Simulation summary

Task: estimate the PBEsol on HSE06 geometries result for the complex formed by a hydrogen interstitial defect and silver substituting for zinc (H_i–Ag_Zn) in wurtzite zinc oxide (charge +1, spin 1/2, about Cs symmetry, nucleus: Zn with 4 O at 1.96 to 2.01 Å, 3.76 Å from the atom with the most spin) (remark: sensitive to the k-mesh; the isotropic part lacks core polarization).
Answer: isotropic part of the zinc-67 hyperfine coupling -2.23 MHz and ⁶⁷Zn anisotropic hyperfine constant b (A∥ = a + 2b) 1.50 MHz